Computed values

Task: estimate the an optimally tuned hybrid (PBE-based) result for CaLaThB3N6 [P-1, no. 2].
Answer: tuned short-range exact-exchange admixture 19.2 % and spread of the Wannier function used for tuning 2.18 Å²

Task: estimate the an optimally tuned hybrid (PBE-based) result for NaInSe2 [R-3m, no. 166].
Answer: tuned short-range exact-exchange admixture 27.3 % and spread of the Wannier function used for tuning 2.79 Å²